Computed values

| Crystal | Space group | Theory | Surface energy per unit area [J/m2] |
|---|---|---|---|
| cadmium polonide(21-30) surface | #186 | DFT (r2SCAN) | 0.2 |